Simulation summary

harmonic transition-state theory on r2SCAN+rVV10//rev-vdW-DF2 predicts that the reaction Ni(CH2CHCH2)2* → Ni(CH2CHCH2)(CH2CHCH)* + H* on Al-terminated NiAl(100) (remark: the same calculation in rev-vdW-DF2 missed its lab check on barriers) has a log10 of the forward rate constant in s⁻¹ at 200 °C of 6.8, a log10 of the forward rate constant in s⁻¹ at 300 °C of 8.0, a log10 of the forward rate constant in s⁻¹ at 400 °C of 8.8, a log10 of the site-normalized backward rate constant in s⁻¹ at unit coverages, 300 °C of 0.0 and a log10 of the reactive sticking coefficient at 300 °C of 0.0. harmonic transition-state theory on rev-vdW-DF2 gives CO2(ads) → CO(ads) + O(ads) on Ir(111) with a preadsorbed CO density of 7.8 nm⁻² (periodic surface cell of 1.03 square nanometres) (remark: this method missed its lab check on clean surfaces' barriers; the layer rearranges into a higher form than its reference, and a lower one may exist) a log10 of the forward rate constant in s⁻¹ at 200 °C of 1.4, a log10 of the forward rate constant in s⁻¹ at 300 °C of 3.1, a log10 of the forward rate constant in s⁻¹ at 400 °C of 4.3, a log10 of the site-normalized backward rate constant in s⁻¹ at unit coverages, 300 °C of 4.2 and a decadic logarithm of the reactive sticking coefficient at 300 °C in the absence of blocking by the layer of -10.2. harmonic transition-state theory on r2SCAN+rVV10//rev-vdW-DF2 gives the elementary step H2O* → OH* + H* on PF3-covered Rh(111) with 3.0 preadsorbed PF3 per nm² (periodic surface cell of 1.01 square nanometres) (remark: the same calculation in rev-vdW-DF2 missed its lab check on clean surfaces' barriers; the slab's lower magnetic state isn't used) a log10 of the forward rate constant in s⁻¹ at 200 °C of 3.4, a log10 of the forward rate constant in s⁻¹ at 300 °C of 5.0, a log10 of the forward rate constant in s⁻¹ at 400 °C of 6.1, a log10 of the site-normalized backward rate constant in s⁻¹ at unit coverages, 300 °C of 3.9 and a decadic logarithm of the reactive sticking coefficient at 300 °C in the absence of blocking by the layer of -4.4. harmonic transition-state theory on r2SCAN+rVV10//rev-vdW-DF2 predicts that Br transfer from adsorbed TiBr2 to the Si/Ti-terminated C54-TiSi2(131) surface (unit cell with a < b < c) to give TiBr* and Br* (remark: the same calculation in rev-vdW-DF2 missed its lab check on barriers; the saddle has no imaginary mode on a rigid slab) has a log10 of the forward rate constant in s⁻¹ at 200 °C of 1.6, a log10 of the forward rate constant in s⁻¹ at 300 °C of 3.5, a log10 of the forward rate constant in s⁻¹ at 400 °C of 4.9 and a log10 of the site-normalized backward rate constant in s⁻¹ at unit coverages, 300 °C of 10.4. harmonic transition-state theory on RPBE//rev-vdW-DF2 gives CF2C(O)CC(CF3)O* → CF3C(O)CC(CF)O* + F* on Al/Cu-terminated θ-CuAl2(101) (remark: the surface itself rearranges) a log10 of the forward rate constant in s⁻¹ at 200 °C of 6.8, a log10 of the forward rate constant in s⁻¹ at 300 °C of 7.9, a log10 of the forward rate constant in s⁻¹ at 400 °C of 8.6 and a log10 of the site-normalized backward rate constant in s⁻¹ at unit coverages, 300 °C of -3.5. harmonic transition-state theory on rev-vdW-DF2 predicts that the reaction Ru(CO)2* → Ru(CO)* + CO* on Al/Ru-terminated RuAl(110) (remark: this method missed its lab check on barriers) has a log10 of the forward rate constant in s⁻¹ at 200 °C of 9.3, a log10 of the forward rate constant in s⁻¹ at 300 °C of 10.0, a log10 of the forward rate constant in s⁻¹ at 400 °C of 10.5 and a log10 of the site-normalized backward rate constant in s⁻¹ at unit coverages, 300 °C of 12.1. harmonic transition-state theory on r2SCAN+rVV10//rev-vdW-DF2 predicts that the reaction WO(C2H5)Cl3* + H* → WOCl3* + C2H6* on W(110) (remark: the same calculation in rev-vdW-DF2 missed its lab check on barriers; a lower path, on which other bonds change too, may exist; the barrier may be far too high, as the path may not begin at the reactant's lowest pose) has a base-10 logarithm of the per-site forward rate constant in s⁻¹ at 200 °C and unit coverages of -2.3, a base-10 logarithm of the per-site forward rate constant in s⁻¹ at 300 °C and unit coverages of 0.4, a base-10 logarithm of the per-site forward rate constant in s⁻¹ at 400 °C and unit coverages of 2.3 and a log10 of the site-normalized backward rate constant in s⁻¹ at unit coverages, 300 °C of 0.4. harmonic transition-state theory on RPBE//rev-vdW-DF2 gives the reaction cyclo[CH(Si)CHCHCHCH]* → (Cp)* + Si* on Ni/Si-terminated NiSi(010) (axes b < a < c) a log10 of the forward rate constant in s⁻¹ at 200 °C of 9.8, a log10 of the forward rate constant in s⁻¹ at 300 °C of 10.5, a log10 of the forward rate constant in s⁻¹ at 400 °C of 11.0 and a log10 of the site-normalized backward rate constant in s⁻¹ at unit coverages, 300 °C of 6.7. harmonic transition-state theory on r2SCAN+rVV10//rev-vdW-DF2 gives the reaction Co(Me-amd)2* → Co(CH3NC(CH3)NCH2)(Me-amd)* + H* on Co/Si-terminated CoSi2(110) (Me-amd: N,N'-dimethylacetamidinate) (remark: the same calculation in rev-vdW-DF2 missed its lab check on barriers; may be bound too weakly, as this method favours another spin) a log10 of the forward rate constant in s⁻¹ at 200 °C of 4.4, a log10 of the forward rate constant in s⁻¹ at 300 °C of 5.9, a log10 of the forward rate constant in s⁻¹ at 400 °C of 7.0, a log10 of the site-normalized backward rate constant in s⁻¹ at unit coverages, 300 °C of 0.6 and a log10 of the reactive sticking coefficient at 300 °C of 0.0. harmonic transition-state theory on rev-vdW-DF2 gives Mo((CH3)3CN)2(N(CH3)2)2* → Mo((CH3)3CN)2(CH3NCH2)(N(CH3)2)* + H* on Mo(110) at an B precoverage of 24.0 nm⁻² (periodic surface cell of 1.75 square nanometres) (remark: this method missed its lab check on clean surfaces' barriers; the search may have missed a lower arrangement of the layer) a log10 of the forward rate constant in s⁻¹ at 200 °C of 6.4, a log10 of the forward rate constant in s⁻¹ at 300 °C of 7.7 and a log10 of the forward rate constant in s⁻¹ at 400 °C of 8.7. harmonic transition-state theory on RPBE//rev-vdW-DF2 predicts that the reaction Ni(CH2CHCH2)(Cp)* → Ni(CH2CCH2)(Cp)* + H* on Ni-terminated δ-Ni2Si(100) (axes b < a < c) precovered with 22.9 Ni per nm² (periodic surface cell of 1.05 square nanometres) (remark: an adsorbate's ring lies on the surface, and has nearly left its metal; an adsorbed state may be short-lived; the program warned about an electronic state; may be too fast, as any rise to the separated fragments isn't counted) has a log10 of the forward rate constant in s⁻¹ at 200 °C of 1.9, a log10 of the forward rate constant in s⁻¹ at 300 °C of 3.9 and a log10 of the forward rate constant in s⁻¹ at 400 °C of 5.2. harmonic transition-state theory on rev-vdW-DF2 predicts that the reaction Ru(EtCp)(dmpd)* → Ru(CH3C(CH2)CHC(CH2)CH2)(EtCp)* + H* on Ru(10-15) precovered with 5.9 O per nm² (1.69 nm² cell, dmpd: 2,4-dimethylpentadienyl) (remark: this method missed its lab check on clean surfaces' barriers; the layer rearranges into a higher form than its reference, and a lower one may exist; the search may have missed a lower arrangement of the layer; may be too fast, as any rise to the separated fragments isn't counted) has a log10 of the forward rate constant in s⁻¹ at 200 °C of 3.5, a log10 of the forward rate constant in s⁻¹ at 300 °C of 5.1 and a log10 of the forward rate constant in s⁻¹ at 400 °C of 6.2. harmonic transition-state theory on optB88-vdW//rev-vdW-DF2 gives the reaction Ni(CH2CHCH2)(Cp)* → Ni(CH2CHCH)(Cp)* + H* on Si-terminated NiSi2(111) precovered with 7.8 Cl per nm² (periodic surface cell of 1.15 square nanometres) (remark: the same calculation in rev-vdW-DF2 missed its lab check on clean surfaces' barriers; the surface itself rearranges; the layer rearranges into a higher form than its reference, and a lower one may exist; may be too fast, as any rise to the separated fragments isn't counted) a log10 of the forward rate constant in s⁻¹ at 200 °C of -11.0, a log10 of the forward rate constant in s⁻¹ at 300 °C of -7.0, a log10 of the forward rate constant in s⁻¹ at 400 °C of -4.2 and a decadic logarithm of the reactive sticking coefficient at 300 °C in the absence of blocking by the layer of -17.1. harmonic transition-state theory on r2SCAN+rVV10//rev-vdW-DF2 predicts that the reaction Ti(CH3)* → Ti* + CH3* on Si/Ti-terminated Ti5Si3(0001) (remark: the same calculation in rev-vdW-DF2 missed its lab check on barriers; run without spin, with rev-vdW-DF2's change with spin added; the program warned about an electronic state) has a log10 of the forward rate constant in s⁻¹ at 200 °C of 4.7, a log10 of the forward rate constant in s⁻¹ at 300 °C of 6.1, a log10 of the forward rate constant in s⁻¹ at 400 °C of 7.1 and a log10 of the site-normalized backward rate constant in s⁻¹ at unit coverages, 300 °C of 2.4. harmonic transition-state theory on rev-vdW-DF2 gives the reaction MoH2Cp2* + H* → MoH2(Cp)* + CpH* on Mo/Si-terminated tetragonal MoSi2(110) (remark: this method missed its lab check on barriers; only an estimate, as no saddle converged) a base-10 logarithm of the per-site forward rate constant in s⁻¹ at 200 °C and unit coverages of 1.6, a base-10 logarithm of the per-site forward rate constant in s⁻¹ at 300 °C and unit coverages of 3.5, a base-10 logarithm of the per-site forward rate constant in s⁻¹ at 400 °C and unit coverages of 4.8 and a log10 of the site-normalized backward rate constant in s⁻¹ at unit coverages, 300 °C of 0.8. harmonic transition-state theory on optB88-vdW//rev-vdW-DF2 predicts that cyclo[C(CH2)CCHCHCH](ads) → cyclo[C(CH2)CCCHCH](ads) + H(ads) on Al-terminated ZrAl3(110) (D0_23 structure) (remark: the same calculation in rev-vdW-DF2 missed its lab check on barriers) has a log10 of the forward rate constant in s⁻¹ at 200 °C of 0.9, a log10 of the forward rate constant in s⁻¹ at 300 °C of 3.0, a log10 of the forward rate constant in s⁻¹ at 400 °C of 4.5 and a log10 of the site-normalized backward rate constant in s⁻¹ at unit coverages, 300 °C of 0.4. harmonic transition-state theory on rev-vdW-DF2 gives the decomposition of HF* to F* and H* on the (110) surface of Mo3Si, Si-terminated and precovered with 8.9 F per nm² (periodic surface cell of 1.35 square nanometres) (remark: this method missed its lab check on clean surfaces' barriers; the surface itself rearranges) a log10 of the forward rate constant in s⁻¹ at 200 °C of 4.4, a log10 of the forward rate constant in s⁻¹ at 300 °C of 6.0, a log10 of the forward rate constant in s⁻¹ at 400 °C of 7.1 and a log10 of the site-normalized backward rate constant in s⁻¹ at unit coverages, 300 °C of 1.3. harmonic transition-state theory on r2SCAN+rVV10//rev-vdW-DF2 predicts that the reaction Al(CH3)3F* + PtF5* → Al(CH3)2F* + Pt(CH3)F5* on Pt(111) (remark: the same calculation in rev-vdW-DF2 missed its lab check on barriers; a bond is so stretched that an adsorbate may be little more than its pieces; a lower minimum lies just before the saddle; only an estimate, as no saddle converged) has a base-10 logarithm of the per-site forward rate constant in s⁻¹ at 200 °C and unit coverages of -0.3, a base-10 logarithm of the per-site forward rate constant in s⁻¹ at 300 °C and unit coverages of 1.9 and a base-10 logarithm of the per-site forward rate constant in s⁻¹ at 400 °C and unit coverages of 3.5. harmonic transition-state theory on RPBE//rev-vdW-DF2 predicts that the reaction HfCpCl2* → HfCl2* + (Cp)* on Hf/N-terminated HfN(100) (remark: a much lower path may exist; DFT didn't follow the whole path) has a log10 of the forward rate constant in s⁻¹ at 200 °C of -2.4, a log10 of the forward rate constant in s⁻¹ at 300 °C of 0.3, a log10 of the forward rate constant in s⁻¹ at 400 °C of 2.1 and a log10 of the site-normalized backward rate constant in s⁻¹ at unit coverages, 300 °C of 4.1. harmonic transition-state theory on rev-vdW-DF2 gives the elementary step Mo(NH3)(CO)5* → Mo(CO)5* + NH3* on the Mo/N termination of β-Mo2N(001) (remark: this method missed its lab check on barriers; only an estimate, as no saddle converged; further bonds break past the saddle) a log10 of the forward rate constant in s⁻¹ at 200 °C of 3.0, a log10 of the forward rate constant in s⁻¹ at 300 °C of 4.9 and a log10 of the forward rate constant in s⁻¹ at 400 °C of 6.2. harmonic transition-state theory on optB88-vdW//rev-vdW-DF2 predicts that the reaction Si3H8* → SiH3SiHSiH3* + H* on Si-terminated PtSi(011) (axes b < a < c) precovered with 4.4 PF3 per nm² (periodic surface cell of 1.58 square nanometres) (remark: the same calculation in rev-vdW-DF2 missed its lab check on clean surfaces' barriers; the layer has a lower arrangement that the search missed; the search may have missed a lower arrangement of the layer; may be too fast, as any rise to the separated fragments isn't counted) has a log10 of the forward rate constant in s⁻¹ at 200 °C of 8.2, a log10 of the forward rate constant in s⁻¹ at 300 °C of 8.6, a log10 of the forward rate constant in s⁻¹ at 400 °C of 9.0 and a decadic logarithm of the reactive sticking coefficient at 300 °C in the absence of blocking by the layer of -1.8. harmonic transition-state theory on r2SCAN+rVV10//rev-vdW-DF2 predicts that the reaction Al(CH3)2Cl* → Al(CH3)Cl* + CH3* on Al/Co-terminated CoAl(110) precovered with 6.6 Cl per nm² (0.91 nm² cell) (remark: the same calculation in rev-vdW-DF2 missed its lab check on clean surfaces' barriers; the energy of spin polarization is rev-vdW-DF2's; an adsorbed state may be short-lived; the program warned about an electronic state; the layer rearranges into a higher form than its reference, and a lower one may exist; the slab's lower magnetic state isn't used; may be too fast, as any rise to the separated fragments isn't counted) has a log10 of the forward rate constant in s⁻¹ at 200 °C of 8.4, a log10 of the forward rate constant in s⁻¹ at 300 °C of 9.0 and a log10 of the forward rate constant in s⁻¹ at 400 °C of 9.5. harmonic transition-state theory on optB88-vdW//rev-vdW-DF2 gives the decomposition of AlI3* to AlI2* + I* on the Al/Sc termination of Al3Sc(111) in the presence of preadsorbed aluminum (16.4 atoms/nm²) (periodic surface cell of 1.16 square nanometres) (remark: the same calculation in rev-vdW-DF2 missed its lab check on clean surfaces' barriers; the surface itself rearranges; the layer rearranges into a lower form than its reference; an adsorbed state may be short-lived; counts from the reactant's rearranged layer; may be too fast, as any rise to the separated fragments isn't counted) a log10 of the forward rate constant in s⁻¹ at 200 °C of 12.6, a log10 of the forward rate constant in s⁻¹ at 300 °C of 12.5 and a log10 of the forward rate constant in s⁻¹ at 400 °C of 12.5.